First-principles data

Within DFT (LDA), rocksalt FRb [Fm3̄m] (at p = 3 GPa) is found to have a harmonic mean of the directional hole effective masses of 1.905 m₀.